Calculated properties

We ran PBEsol+D3 on ordered Cs$_{0.5}$Rb$_{0.5}$Cl (P4/mmm, no. 123) (remark: doubtful: it includes the strain energy of another functional's geometry) and found that its energy of mixing from CsCl and RbCl in the Fm-3m structure is 12.45 meV/atom.